1. HgAg$_{2}$SI$_{2}$ (100) (space group Cmc2$_{1}$), 13.6 Å thick: LDA ionization energy 6.05 eV
2. orthorhombic lanthanum yttrium oxide (100) (space group Pnma), 12.1 Å thick: PBEsol ionization energy 5.21 eV
3. potassium nitrite (001) (space group P2$_{1}$/c), 13.4 Å thick: HSE12s ionization energy 6.49 eV
4. Ga$_{5}$InTeSe$_{5}$, neutral antisite In on the Ga sublattice (site 1 of 5) in a sheet, 36 atoms/cell: PBEsol (remark: doubtful) ionization energy 5.42 eV
5. InAl4P2As3 (space group Imm2), (100) surface, 6.0 Å film: HSE06 ionization energy 5.52 eV
6. Ag2TeS2Se (space group Cmc21), (010) surface, 8.4 Å film: optB88-vdW ionization energy 5.53 eV
7. Zn$_{3}$BeSeTe$_{3}$ (010) (space group Cm), 10.3 Å thick: vdW-DF3-opt1 ionization energy 5.47 eV
8. Al$_{2}$NP (110) (space group Pmc2$_{1}$), 15.1 Å thick: PBEsol ionization energy 5.27 eV
9. HfZnN$_{2}$ (11-20) (space group P3m1), 9.7 Å thick: HSE06 ionization energy 4.86 eV
10. Ag$_{2}$BaGeS$_{4}$ (001) (space group I222), 8.0 Å thick: HSE12 ionization energy 6.19 eV
11. Rh2O3 (space group Pbcn), (100) surface, 10.8 Å film: r2SCAN ionization energy 4.82 eV
12. potassium chromite (11-20) (space group P6$_{3}$/mmc), 6.1 Å thick: HSE06 (remark: not the ground state) ionization energy 2.86 eV
13. Sr4PbS5 (space group I4/m), (110) surface, 20.0 Å film: OFR2 ionization energy 3.86 eV
14. InGaNAs (space group R3m), (11-20) surface, 9.3 Å film: r2SCAN ionization energy 4.80 eV
15. ordered PtSe$_{1.5}$Te$_{0.5}$ (space group C2/m), nanosheet, 2 ML: LDA ionization energy 4.92 eV
16. Zr$_{2}$HfS$_{6}$ (space group P-31m), nanosheet, 3 ML: LDA ionization energy 6.56 eV